Computed values

monoclinic Na3La2UTe6 [C2/m] was studied in r2SCAN+rVV10, where its hole effective mass along b equals 3.8 m0 and its effective mass of holes at an angle of 29° to [101] equals 26 m0.